DFT results

Nb4N4S3O (P1) by PBEsol (remark: doubtful: the cell and its end members may not have kept one structure) -> NbNO–NbNS mixing energy (P21/c endmembers as reference) 72.38 meV atom⁻¹